PET-OMat-S (machine-learned potential) predicts that cubic BeSc3PS4 (P-43m) has a lowest zone-centre optic mode frequency (negative when imaginary) of 61.76 cm^-1.

r2SCAN+rVV10 gives O1-NiO2 ((0001)-plane biaxial strain: -1.5%) a lowest zone-centre optic mode frequency (negative when imaginary) of 541.9 cm^-1.

r2SCAN meta-GGA predicts that B8 AlP ((0001)-plane biaxial strain: -0.5%) has a lowest zone-centre optic mode frequency (negative when imaginary) of 184.5 cm^-1.

vdW-DF-cx predicts that tetragonal In (I41/amd) has a lowest zone-centre optic mode frequency (negative when imaginary) of 17.00 cm^-1.

GFN1-xTB (tight binding) predicts that monoclinic Ga6N5P (Cm) has a lowest zone-centre optic mode frequency (negative when imaginary) of 68.64 cm^-1.

PET-OMat-S (machine-learned potential) predicts that Sr2CoAg (P4/mmm) has a lowest zone-centre optic mode frequency (negative when imaginary) of 62.80 cm^-1.

r2SCAN meta-GGA gives rhombohedral GeSi3 (R3m) a lowest zone-centre optic mode frequency (negative when imaginary) of 100.8 cm^-1.

PET-OMat-S (machine-learned potential) gives Ga2AlSb2As (P3m1) a lowest zone-centre optic mode frequency (negative when imaginary) of 41.15 cm^-1.

PET-MAD-S 1.6+D3(BJ) (machine-learned potential) gives wurtzite CdTe a lowest zone-centre optic mode frequency (negative when imaginary) of 28.30 cm^-1.

PET-MAD-S 1.6+D3(BJ) (machine-learned potential) predicts that Cd3S2Se (P3m1) (-3% biaxial strain in the (0001) plane, other dimensions held) has a lowest zone-centre optic mode frequency (negative when imaginary) of 21.74 cm^-1.

SevenNet-l3i5 (machine-learned potential) gives orthorhombic KAuCl2 (Amm2) a lowest zone-centre optic mode frequency (negative when imaginary) of -55.94 cm^-1.

PET-OMat-S+D3(BJ) (machine-learned potential) gives trigonal Sn3GeS2Se6 (P-3m1) a lowest zone-centre optic mode frequency (negative when imaginary) of 14.56 cm^-1.

PET-OMat-S (machine-learned potential) predicts that rhombohedral Zr2Co2BiSb (R3m) has a lowest zone-centre optic mode frequency (negative when imaginary) of 111.4 cm^-1.

rigid-ion Morse (force field) predicts that hexagonal GeSiO4 (P63) (cell parameters taken from SnSiO4) (remark: doubtful) has a lowest zone-centre optic mode frequency (negative when imaginary) of 87.86 cm^-1.

EAM (force field) gives alpha-Ti (P63/mmc) (-1.6% biaxial strain in the (0001) plane) a lowest zone-centre optic mode frequency (negative when imaginary) of 114.2 cm^-1.

DFT-LDA gives CdCl2-type NiCl2 (1.5 GPa) a lowest zone-centre optic mode frequency (negative when imaginary) of 190.2 cm^-1.